First-principles data

transition-state theory on CCSD(T)//PBE0-D3(BJ) predicts that the gas-phase reaction Co(acac)(C2H4)2 + H2 → CoH(C2H4)2 + Hacac (acac: acetylacetonato) (remark: not checked against measurements; the saddle lies below the separated products; a ground state's spin is unsure; oxidative addition wasn't searched) has a lg(k′/s⁻¹) at 200 °C and 100 Pa coreactant partial pressure, pseudo-first-order of -9.3, a lg(k′/s⁻¹) at 300 °C and 100 Pa coreactant partial pressure, pseudo-first-order of -6.9 and a lg(k′/s⁻¹) at 400 °C and 100 Pa coreactant partial pressure, pseudo-first-order of -5.3.

transition-state theory on PBE0-D3(BJ) gives the gas-phase reaction BBr3 + HF → BFBr2 + HBr (remark: not checked against measurements; the barrier from the reactants' complex may be much higher) a lg(k′/s⁻¹) at 200 °C and 100 Pa coreactant partial pressure, pseudo-first-order of -2.4, a lg(k′/s⁻¹) at 300 °C and 100 Pa coreactant partial pressure, pseudo-first-order of -1.5 and a lg(k′/s⁻¹) at 400 °C and 100 Pa coreactant partial pressure, pseudo-first-order of -0.8.

transition-state theory on ωB97M(2)//PBE0-D3(BJ) gives the gas-phase reaction Te(OtBu)2 + NH3 → Te(NH2)(OtBu) + tBuOH (remark: not checked against measurements; the barrier from the reactants' complex may be much higher) a lg(k′/s⁻¹) at 200 °C and 100 Pa coreactant partial pressure, pseudo-first-order of -8.5, a lg(k′/s⁻¹) at 300 °C and 100 Pa coreactant partial pressure, pseudo-first-order of -6.6 and a lg(k′/s⁻¹) at 400 °C and 100 Pa coreactant partial pressure, pseudo-first-order of -5.2.

transition-state theory on CCSD(T)//PBE0-D3(BJ) predicts that the gas-phase reaction TiI4 + H2O → TiI3(OH) + HI (remark: not checked against measurements; the barrier from the reactants' complex may be much higher) has a lg(k′/s⁻¹) at 200 °C and 100 Pa coreactant partial pressure, pseudo-first-order of -2.1, a lg(k′/s⁻¹) at 300 °C and 100 Pa coreactant partial pressure, pseudo-first-order of -1.1 and a lg(k′/s⁻¹) at 400 °C and 100 Pa coreactant partial pressure, pseudo-first-order of -0.3.

transition-state theory on ωB97M-V//PBE0-D3(BJ) predicts that the gas-phase reaction AlMe2(OiPr) + NH3 → AlMe(NH2)(OiPr) + CH4 (remark: not checked against measurements; the barrier from the reactants' complex may be much higher) has a lg(k′/s⁻¹) at 200 °C and 100 Pa coreactant partial pressure, pseudo-first-order of -1.3, a lg(k′/s⁻¹) at 300 °C and 100 Pa coreactant partial pressure, pseudo-first-order of -0.6 and a lg(k′/s⁻¹) at 400 °C and 100 Pa coreactant partial pressure, pseudo-first-order of -0.2.

transition-state theory on PBE0-D3(BJ) predicts that the gas-phase reaction Mo(EtCp)(CO)2(NO) + H2 → MoH(CO)2(NO) + EtCpH (remark: not checked against measurements; the saddle lies below the separated products; oxidative addition wasn't searched) has a lg(k′/s⁻¹) at 200 °C and 100 Pa coreactant partial pressure, pseudo-first-order of -22.9, a lg(k′/s⁻¹) at 300 °C and 100 Pa coreactant partial pressure, pseudo-first-order of -17.0 and a lg(k′/s⁻¹) at 400 °C and 100 Pa coreactant partial pressure, pseudo-first-order of -13.4.

transition-state theory on r2SCAN-D4//PBE0-D3(BJ) gives the gas-phase reaction HfCl4 + NH3 → HfCl3(NH2) + HCl (remark: not checked against measurements; the saddle lies below the separated products; the barrier from the reactants' complex may be much higher) a lg(k′/s⁻¹) at 200 °C and 100 Pa coreactant partial pressure, pseudo-first-order of -3.9, a lg(k′/s⁻¹) at 300 °C and 100 Pa coreactant partial pressure, pseudo-first-order of -2.6 and a lg(k′/s⁻¹) at 400 °C and 100 Pa coreactant partial pressure, pseudo-first-order of -1.7.

transition-state theory on r2SCAN-D4//PBE0-D3(BJ) predicts that the gas-phase reaction CoI2 + H2 → CoHI + HI (remark: not checked against measurements; the saddle lies below the separated products; spin-orbit coupling is treated only roughly; oxidative addition wasn't searched) has a lg(k′/s⁻¹) at 200 °C and 100 Pa coreactant partial pressure, pseudo-first-order of -11.3, a lg(k′/s⁻¹) at 300 °C and 100 Pa coreactant partial pressure, pseudo-first-order of -7.8 and a lg(k′/s⁻¹) at 400 °C and 100 Pa coreactant partial pressure, pseudo-first-order of -5.3.

transition-state theory on ωB97M-V//PBE0-D3(BJ) predicts that the gas-phase reaction SiH2(NEt2)2 + NH3 → SiH2(NH2)(NEt2) + HNEt2 (remark: not checked against measurements; the barrier from the reactants' complex may be much higher) has a lg(k′/s⁻¹) at 200 °C and 100 Pa coreactant partial pressure, pseudo-first-order of -11.4, a lg(k′/s⁻¹) at 300 °C and 100 Pa coreactant partial pressure, pseudo-first-order of -9.1 and a lg(k′/s⁻¹) at 400 °C and 100 Pa coreactant partial pressure, pseudo-first-order of -7.5.

transition-state theory on r2SCAN-D4//PBE0-D3(BJ) predicts that the gas-phase reaction Ru(dmap)3 + H2O → Ru(OH)(dmap)2 + Hdmap (dmap: 1-dimethylamino-2-propoxo) (remark: not checked against measurements; the saddle lies below the separated products; the reactants first form a complex; the barrier from the reactants' complex may be much higher) has a lg(k′/s⁻¹) at 200 °C and 100 Pa coreactant partial pressure, pseudo-first-order of 5.2, a lg(k′/s⁻¹) at 300 °C and 100 Pa coreactant partial pressure, pseudo-first-order of 4.7 and a lg(k′/s⁻¹) at 400 °C and 100 Pa coreactant partial pressure, pseudo-first-order of 4.3.

transition-state theory on CCSD(T)//PBE0-D3(BJ) predicts that the gas-phase reaction SiMe3(NC4H8) + NH3 → SiMe3(NH2) + pyrrolidine (NC4H8: pyrrolidino) (remark: not checked against measurements; the barrier from the reactants' complex may be much higher) has a lg(k′/s⁻¹) at 200 °C and 100 Pa coreactant partial pressure, pseudo-first-order of -13.3, a lg(k′/s⁻¹) at 300 °C and 100 Pa coreactant partial pressure, pseudo-first-order of -10.6 and a lg(k′/s⁻¹) at 400 °C and 100 Pa coreactant partial pressure, pseudo-first-order of -8.7.

transition-state theory on PBE0-D3(BJ) gives the gas-phase reaction Ge(OtBu)4 + HF → GeF(OtBu)3 + tBuOH (remark: not checked against measurements; the barrier from the reactants' complex may be much higher) a lg(k′/s⁻¹) at 200 °C and 100 Pa coreactant partial pressure, pseudo-first-order of -1.8, a lg(k′/s⁻¹) at 300 °C and 100 Pa coreactant partial pressure, pseudo-first-order of -1.1 and a lg(k′/s⁻¹) at 400 °C and 100 Pa coreactant partial pressure, pseudo-first-order of -0.5.